Computed values

According to r2SCAN, ordered Cd0.5Zn0.5GeAs2 [I-4] has a λ (r2SCAN, 0.05 holes/atom) of 0.28, an Allen–Dynes log-average phonon frequency (0.05 holes/atom, r2SCAN) of 13.3 meV, a r2SCAN-based critical temperature for superconductivity in anisotropic theory under p-type doping of 0.05 holes per atom of 0.0 K and a superconducting critical temperature Tc at a hole concentration of 0.05 per atom in r2SCAN of 0.0 K. At the r2SCAN level, AgAsS [Pnma] shows a λ (r2SCAN, 0.05 holes/atom) of 0.28, an Allen–Dynes log-average phonon frequency (0.05 holes/atom, r2SCAN) of 7.9 meV, a r2SCAN-based critical temperature for superconductivity in anisotropic theory under p-type doping of 0.05 holes per atom of 0.0 K and a superconducting critical temperature Tc at a hole concentration of 0.05 per atom in r2SCAN of 0.0 K.